Computed values

According to PET-OMat-S (machine-learned potential), a freestanding sheet of orthorhombic ReMoS4 (#51) (number of layers: 1) (remark: doubtful: it includes the strain energy of another functional's geometry) has a formation energy of -0.6 eV/atom.

According to LDA, a neutral bismuth-on-tellurium antisite (3-fold site) in rhombohedral GeBi2Te4 (#166) (supercell size: 28 atoms, reference: pure elements) (remark: doubtful: it includes the strain energy of another functional's geometry) has an energy of formation of 0.7 eV.

According to PBE, monoclinic Sn4Ni3 (#12) has a calculated band gap of 0.0 eV. Measurements on it find a band gap of 0 eV (metallic, no gap).

According to HSE06, the (11-20) facet of rhombohedral AlInZnS4 (#160) (7.9 Å thick layer) has an E_vac − E_VBM of 6.5 eV.

At the PBEsol level, the (100) facet of tetragonal ordered Sn0.5Ge0.5O2 (#119) (5.9 Å thick layer) (remark: doubtful: it includes the strain energy of another functional's geometry) shows a surface formation energy of 0.8 J/m^2.

According to PBEsol, rhombohedral ordered Ga0.5Al0.5P0.5Sb0.5 (#160) (remark: without LO-TO splitting) has a highest optical phonon frequency at Γ of 420 cm⁻¹.

According to PBEsol, a nitrogen-on-oxygen substitution (4-fold site) in tetragonal RuHfSr2O6 (#87) (x_N = 8.33%) has an a of 5.624 angstrom, a c of 8.041 angstrom, an average distance from the dopant site to its 2 nearest neighbors of 1.961 angstrom and an atomic volume change ΔΩ/Ω_0 of 0.318 %.

According to LDA, the (11-20) facet of trigonal ordered CdS0.5Se0.5 (#156) (4.2 Å thick layer) (remark: doubtful: it includes the strain energy of another functional's geometry) has a surface formation energy of 0.4 J/m^2.

According to r²SCAN, a neutral P vacancy (site 6 of 7) in GaAl6P7 (Cm) (42-atom cell) has a total spin moment per cell of 1 Bohr magnetons and a highest spin magnetic moment among all atomic sites of 0.152 Bohr magnetons.

According to SCAN, tetragonal CdTeMoO6 (#113) (remark: doubtful: it includes the strain energy of another functional's geometry) has a formation energy of -1.7 eV/atom.

According to LDA, rhombohedral GaTiCl6 (#146) has a net magnetization of 0.1 μ_B/atom.

According to r²SCAN, a neutral niobium vacancy in hexagonal NbLiO2 (#194) (supercell size: 32 atoms) has an average nearest-neighbor outward relaxation at the defect site of 0.052 angstrom and a max. displacement of host atoms of 0.111 angstrom.

According to r²SCAN, a neutral silver-on-sodium antisite in triclinic Bi3AgNa2S6 (#2) (supercell size: 24 atoms, reference: pure elements) (remark: doubtful: it includes the strain energy of another functional's geometry) has an energy of formation of 2.4 eV.

According to PBE+D3(BJ), a freestanding sheet of orthorhombic Sb2Se3 (#62) (2 layers thick) has an energy of cleavage of 0.6 J/m^2.

At the PET-MAD-S 1.6+D3(BJ) (machine-learned potential) level, trigonal ZrSSe (#156) shows a volume of 24 Å3/atom.

According to HSE06@PBE, the (10-10) facet of AlN (13.5 Å thick layer) has an E_vac − E_VBM of 6.6 eV. When AlN (P63mc) is measured, the ionisation energy is 9.5 eV (air-exposed epitaxial film, unchanged after sputter and anneal, synchrotron ARUPS).

According to r2SCAN+rVV10, neutral nitrogen at an interstitial site in rhombohedral CrAl3Cd2S8 (#166) (supercell size: 28 atoms) has a total spin moment per cell of 5 Bohr magnetons and a highest spin magnetic moment among all atomic sites of 2.708 Bohr magnetons.

At the PBE+D3(BJ) level, a freestanding sheet of monoclinic MoW2S6 (#8) (2 layers thick) (remark: doubtful) shows an E_vac − E_VBM of 5.3 eV.

At the PBE level, rhombohedral BiAg3Se3 (#161) shows a mass density of 7.097 g cm⁻³, a mean distance to the closest neighbouring atom of 2.615 angstrom, an a of 11.95 angstrom, a c of 8.743 angstrom and a Bi–neighbour distance averaged over the 3 closest atoms of 2.760 angstrom.

At the PBEsol level, an iodine-on-tellurium substitution (site 1 of 3) in trigonal ordered W0.5Mo0.5Se0.5Te1.5 (#156) (sublattice concentration 1/12) shows a calculated widest band gap in the vicinity of the Fermi level of 0.411 eV and a calculated energy gap between occupied and unoccupied states of 0.000 eV.

According to vdW-DF2, a phosphorus-on-oxygen substitution (next to 2 Si) in monoclinic GeSiN2O (#8) (sublattice concentration 1/6) has a total spin moment per cell of 1 Bohr magnetons and a highest spin magnetic moment among all atomic sites of 0.676 Bohr magnetons.

According to PBEsol, a freestanding sheet of Zn6P3ICl2 has a mean distance to the closest neighbouring atom of 2.344 angstrom, a geometric thickness (center to center of the outermost atoms) of 3.798 angstrom, an a of 6.841 angstrom, an I–neighbour distance averaged over the 3 closest atoms of 2.778 angstrom and a Cl–neighbour distance averaged over the 3 closest atoms of 2.511 angstrom.

At the PBE level, the (001) facet of pyrite-type CdSe2 (6.7 Å thick layer) shows a CBM depth below vacuum of 4.3 eV.

According to PBE, a mercury-on-gallium substitution (site 2 of 5) in trigonal ordered Ga0.625Al0.375N (#156) (sublattice concentration 1/15) (remark: doubtful) has an energy of substitution of 5.1 eV.

At the r2SCAN+D3(BJ) level, a freestanding sheet of monoclinic Pt2ZrSe3Te3 (#8) (2 layers thick) shows a mean distance to the closest neighbouring atom of 2.593 angstrom, a geometric thickness (center to center of the outermost atoms) of 9.537 angstrom and a mean spacing of neighbouring layers of 6.159 angstrom.

According to PW91, the (101) facet of tetragonal Co2BaAs2 (#139) (7.4 Å thick layer) (remark: doubtful) has a D(E) averaged from about 0.2 eV below to about 0.2 eV above E_F of 0.634 states/eV per atom.

At the PBE level, cubic AgNa3Li4S4 (#215) shows a conduction-band effective mass of 0.30 m_e.

According to PBE0@PBE, the (0001) surface of corundum-type In2O3 (R-3c) (7.3 Å film) has an E_vac − E_VBM of 8.3 eV. When In2O3 (Ia-3) is measured, the ionisation energy is 8.15 eV.

According to PBEsol, the (100) facet of tetragonal CuLaOS (#129) (5.9 Å thick layer) has a CBM depth below vacuum of 2.8 eV.

According to PBEsol, Si substituting for As (6-fold site) in NbAs2 (C2/m) (4.17% Si) has an a of 9.325 angstrom, a b of 3.344 angstrom, a c of 7.780 angstrom, an average distance from the dopant site to its 6 nearest neighbors of 2.633 angstrom and an atomic volume change ΔΩ/Ω_0 of -0.381 %.

According to r²SCAN, SiGe4C7 (Cm) has a Si–neighbour distance averaged over the 3 closest atoms of 2.542 angstrom and a Ge–neighbour distance averaged over the 3 closest atoms of 1.990 angstrom.

According to PET-OMat-S+D3(BJ) (machine-learned potential), the (0001) facet of phenacite-type Ge3N4 (6.2 Å thick layer) has a surface formation energy of 2.2 J/m^2.